Calculated properties

Calculations on CsCl-type NiAl(110) under a thin melt-quenched Al2O3 layer (layer of 48 atoms per nm², mean of 2 samples, 93 Å² surface cell) with r²SCAN (remark: a learned potential made the layer) yield an average Al(ads)–Al(substrate) bond distance of 2.86 angstrom, a mean interatomic distance of bonded Al–O pairs linking added atoms and substrate of 1.86 angstrom and a mean interatomic distance of bonded Ni–Al pairs linking added atoms and substrate of 2.46 angstrom.
With rev-vdW-DF2, we obtain for Br in place of one Zr atom 4.6 Å below the Si-terminated ZrSi2(021) surface (axes c < a < b, Br relaxes off the site) (remark: this method missed its lab check on pure metals; a host atom moved far off its site) an E_f(Br_Zr) vs. HBr(g) − 0.5 H2(g) and solid Zr of 5.19 eV.
With ωB97X-D3(BJ), we obtain for gaseous CrO2HEt (name: ethylhydridodioxochromium) a charge on the Cr atom from Hirshfeld population analysis (HPA) of 0.63 e, a partial charge per O atom (Hirshfeld) of -0.32 e, a Hirshfeld atomic charge of the terminal H on the Cr centre of -0.07 e and a total Hirshfeld charge of the C₂H₅ ligand of 0.08 e.
Calculations on PdLa [Cmcm, #63] (after r2SCAN structural relaxation, unit cell with a < c < b) with r²SCAN yield an average carrier speed at the Fermi level of 5.82 ×10⁵ m/s.
With B2GP-PLYP-D3(BJ)//ωB97X-D3(BJ), we obtain for the gas-phase dissociation CrO2F → CrO2 + F (remark: not checked against measurements; the double hybrid and the other functionals disagree; spin-contaminated) a bond dissociation energy D_0 of 3.33 eV.
With LDA on rescaled PBEsol geometries, we obtain for the {100}-microfaceted close-packed step (A step) on the (111) surface of iridium (Ir) [Fm-3m, #225] (unreconstructed, monatomic step, from vicinal (335), terrace width 8.6 Å) (remark: the same calculation in r2SCAN+rVV10 missed its lab check) a formation energy per step-edge period of 741 meV and a ledge energy per unit length of 273.8 meV/Å.
Calculations on InCu4Ca [F-43m, #216] (J ⟂ [10-1] within the (111) surface plane, single crystal, Fuchs-Sondheimer-type diffuse surfaces with p = 0) with r2SCAN + a Boltzmann size-effect model (remark: not checked against measurements; its bulk resistivity comes from a calculation that missed its lab check) yield a film resistivity ρ at t = 5 nm, T = 295 K of 27.2 uOhm cm, a film resistivity ρ at t = 10 nm, T = 295 K of 20.6 uOhm cm and a film resistivity ρ at t = 20 nm, T = 295 K of 17.3 uOhm cm.
With scalar-relativistic LDA, we obtain for a neutral Se atom interacting with a neutral Sr atom in vacuum (lowest state found, referenced to the free atoms) (remark: not checked against measurements) a V(r = 1.3 Å) of 49.40 eV, a V(r = 1.4 Å) of 33.08 eV, a V(r = 1.5 Å) of 22.21 eV, a V(r = 1.6 Å) of 14.47 eV, a V(r = 1.8 Å) of 4.562 eV and a V(r = 2 Å) of -0.617 eV.
With harmonic transition-state theory on r2SCAN+rVV10//rev-vdW-DF2, we obtain for the reaction SiBr3I* → SiBr3* + I* on Si-terminated Mo3Si(110) (remark: the same calculation in rev-vdW-DF2 missed its lab check on barriers; DFT didn't follow the whole path) a log10 of the forward rate constant in s⁻¹ at 200 °C of 11.5, a log10 of the forward rate constant in s⁻¹ at 300 °C of 11.7, a log10 of the forward rate constant in s⁻¹ at 400 °C of 11.8, a log₁₀(k_−1/s⁻¹), reverse step, per site with θ = 1 for each reacting adsorbate, T = 300 °C of -2.1 and a log10 of the reactive sticking coefficient at 300 °C of 0.0.
With CCSD(T)//PBE0-D3(BJ), we obtain for the gas-phase reaction PMe2(SiH3) → PMe2 + SiH3 a bond dissociation enthalpy at 298 K of 282.6 kJ/mol.
Calculations on gaseous AsH2Me (name: methylarsine) with ωB97X-D3(BJ) yield a charge on the As atom from Hirshfeld population analysis (HPA) of 0.09 e, a Hirshfeld charge per terminal H on the central As atom of -0.02 e and a Hirshfeld fragment charge of the CH3 ligand of -0.05 e.
With RPBE-D3//r2SCAN+rVV10, we obtain for α-cristobalite SiO2(101) (4.9 single silanols per nm²) with adsorbed SiI4 (molecularly adsorbed at 0.61 per nm²) (remark: the same calculation in r2SCAN+rVV10 missed its lab check) an Ead (negative values indicate attraction to the surface) of -0.59 eV.
With HSE06 on r2SCAN geometries, we obtain for a Ga atom (bonded to 4 O; 3.87 Å from the defect) at interstitial H (charge -1; as H on metal; nearest metals Ga at 1.6 Å, Zn at 2.4 Å, Ga at 3.3 Å, Zn at 3.4 Å and Zn at 3.5 Å) in underdense amorphous InGaZnO4 of density 4.75 g/cm³ (remark: such values missed their lab check; a learned potential made the glass; usually not the lowest form at this charge) a nuclear quadrupole coupling constant C_Q of ⁷¹Ga of 17.4 MHz.
Calculations on the aqueous cleavage of the Si-O bond of Si(OH)3-OSiH3 (a cluster model of SiO2) by acid hydrolysis with H3O⁺ (no further explicit waters, etchant at 1 mol/L, associative path) with DLPNO-CCSD(T)/CBS//B3LYP-D4 plus ωB97M-V/SMD solvation (remark: this method missed its lab check; with so few waters the separated reactants lie too high, so the etchant seems too reactive) yield a Gibbs free energy of association of the separated reactants into the reactant complex at 25 °C of 5.7 kJ/mol, a ΔG‡(TS1) vs. separated reactants (Si–O formation, 25 °C) of 79.7 kJ/mol, a Gibbs free energy change for forming the intermediate adduct from the separated reactants at 25 °C of 54.4 kJ/mol, a ΔG(isolated reactants → transition state 2) for cleavage of the Si–O bond at 25 °C of 68.1 kJ/mol and a product-complex free energy at 25 °C, referenced to the free reactants of 35.6 kJ/mol.
With HSE06, we obtain for Sn on Se's site in free-standing monolayer SnSe (puckered) (remark: such sites, shapes and spins missed their lab check) a total spin moment, charge state +2 of 0.0 μB, a total spin moment, charge state +1 of 1 μB, a total spin moment, charge state 0 of 0.0 μB, a total spin moment, charge state -1 of 1 μB and a total spin moment, charge state -2 of 0.0 μB.
With HSE06 on r2SCAN+rVV10 geometries, we obtain for sphalerite-type AlN with B occupying 25% of the cation sublattice (zero external stress, random alloy modelled by one Al36B12N48 SQS) (remark: not checked against measurements) a valence-band-edge shift from the wurtzite phase, referenced to the anions of -0.61 eV and a CBM offset from the wurtzite phase with alignment at the anions of -1.02 eV.